According to DFT-HSE06, trigonal Sc₂Ru₃Sn (space group P3̄m1, No. 164) has a cell volume per atom of 16.1 Å3/atom.